[HSE06+SOC] orthorhombic Sb2O3 in Pccn, electrons in the conduction band: S at carrier concentration 1e+18 cm⁻³ and T = 900 K = -619 μV K⁻¹, S at carrier concentration 1e+19 cm⁻³ and T = 900 K = -422 μV K⁻¹, S at carrier concentration 1e+20 cm⁻³ and T = 900 K = -234 μV K⁻¹, S at carrier concentration 1e+21 cm⁻³ and T = 900 K = -94 μV K⁻¹
[HSE06+SOC] cubic ScCu4In in F-43m, electrons in the conduction band: S at carrier concentration 1e+18 cm⁻³ and T = 900 K = 33 μV K⁻¹, S at carrier concentration 1e+19 cm⁻³ and T = 900 K = 31 μV K⁻¹, S at carrier concentration 1e+20 cm⁻³ and T = 900 K = 13 μV K⁻¹, S at carrier concentration 1e+21 cm⁻³ and T = 900 K = -50 μV K⁻¹
[HSE06+SOC] CuScW2O8 in P-1, electrons: S at carrier concentration 1e+18 cm⁻³ and T = 900 K = -782 μV K⁻¹, S at carrier concentration 1e+19 cm⁻³ and T = 900 K = -584 μV K⁻¹, S at carrier concentration 1e+20 cm⁻³ and T = 900 K = -386 μV K⁻¹, S at carrier concentration 1e+21 cm⁻³ and T = 900 K = -193 μV K⁻¹
[HSE06+SOC] α-Na2PtO3, hole carriers: S at carrier concentration 1e+18 cm⁻³ and T = 900 K = 826 μV K⁻¹, S at carrier concentration 1e+19 cm⁻³ and T = 900 K = 627 μV K⁻¹, S at carrier concentration 1e+20 cm⁻³ and T = 900 K = 429 μV K⁻¹, S at carrier concentration 1e+21 cm⁻³ and T = 900 K = 229 μV K⁻¹
[r2SCAN+SOC] AlPO4 in P21, electrons: S at carrier concentration 1e+18 cm⁻³ and T = 900 K = -563 μV K⁻¹, S at carrier concentration 1e+19 cm⁻³ and T = 900 K = -366 μV K⁻¹, S at carrier concentration 1e+20 cm⁻³ and T = 900 K = -179 μV K⁻¹
[r2SCAN+SOC] scheelite ScVO4, hole carriers: S at carrier concentration 1e+18 cm⁻³ and T = 900 K = 848 μV K⁻¹, S at carrier concentration 1e+19 cm⁻³ and T = 900 K = 650 μV K⁻¹, S at carrier concentration 1e+20 cm⁻³ and T = 900 K = 452 μV K⁻¹, S at carrier concentration 1e+21 cm⁻³ and T = 900 K = 255 μV K⁻¹
[HSE06+SOC] zinc-blende InSb in F-43m, holes: S at carrier concentration 1e+18 cm⁻³ and T = 900 K = -58 μV K⁻¹, S at carrier concentration 1e+19 cm⁻³ and T = 900 K = 198 μV K⁻¹, S at carrier concentration 1e+20 cm⁻³ and T = 900 K = 175 μV K⁻¹
[r2SCAN+SOC] orthorhombic Ag2HgSiO4 in Fmm2, hole carriers (remark: The undoped crystal's own electrons and holes change the coefficient by 10 μV/K or more up to 10²⁰ per cm³ at 300 K, up to 10²¹ at 600 K and up to 10²¹ at 900 K, and the second set's often at heavier doping and lower temperature too. Those values, of which some even have their sign reversed, hang on the gap, and on giving electrons and holes the same relaxation time. r2SCAN usually makes a gap too narrow. HSE06 gives these bands a gap of 1.09 eV): S at carrier concentration 1e+18 cm⁻³ and T = 900 K = -90 μV K⁻¹, S at carrier concentration 1e+19 cm⁻³ and T = 900 K = -88 μV K⁻¹, S at carrier concentration 1e+20 cm⁻³ and T = 900 K = -62 μV K⁻¹, S at carrier concentration 1e+21 cm⁻³ and T = 900 K = 137 μV K⁻¹
[HSE06+SOC] orthorhombic MgSiP2 in Pna2_1, hole carriers: S at carrier concentration 1e+18 cm⁻³ and T = 900 K = 680 μV K⁻¹, S at carrier concentration 1e+19 cm⁻³ and T = 900 K = 483 μV K⁻¹, S at carrier concentration 1e+20 cm⁻³ and T = 900 K = 297 μV K⁻¹, S at carrier concentration 1e+21 cm⁻³ and T = 900 K = 156 μV K⁻¹
[r2SCAN+SOC] tetragonal ordered Mg0.5Cd0.5GeAs2 in I-4, hole carriers (remark: The undoped crystal's own electrons and holes change the coefficient by 10 μV/K or more up to 10¹⁸ per cm³ at 900 K, and the second set's often at heavier doping and lower temperature too. Those values hang on the gap, and on giving electrons and holes the same relaxation time. r2SCAN usually makes a gap too narrow. HSE06 gives these bands a gap of 1.10 eV): S at carrier concentration 1e+18 cm⁻³ and T = 900 K = 514 μV K⁻¹, S at carrier concentration 1e+19 cm⁻³ and T = 900 K = 449 μV K⁻¹, S at carrier concentration 1e+20 cm⁻³ and T = 900 K = 266 μV K⁻¹, S at carrier concentration 1e+21 cm⁻³ and T = 900 K = 120 μV K⁻¹
[HSE06+SOC] trigonal Ca10(PO4)6Se in P-3, hole carriers (remark: The holes are so heavy that they may hop rather than move in bands, which the calculation assumes): S at carrier concentration 1e+18 cm⁻³ and T = 900 K = 732 μV K⁻¹, S at carrier concentration 1e+19 cm⁻³ and T = 900 K = 534 μV K⁻¹, S at carrier concentration 1e+20 cm⁻³ and T = 900 K = 334 μV K⁻¹, S at carrier concentration 1e+21 cm⁻³ and T = 900 K = 127 μV K⁻¹
[HSE06+SOC] vacancy-ordered double perovskite Rb2TiBr6, electrons in the conduction band: S at carrier concentration 1e+18 cm⁻³ and T = 900 K = -821 μV K⁻¹, S at carrier concentration 1e+19 cm⁻³ and T = 900 K = -623 μV K⁻¹, S at carrier concentration 1e+20 cm⁻³ and T = 900 K = -424 μV K⁻¹, S at carrier concentration 1e+21 cm⁻³ and T = 900 K = -225 μV K⁻¹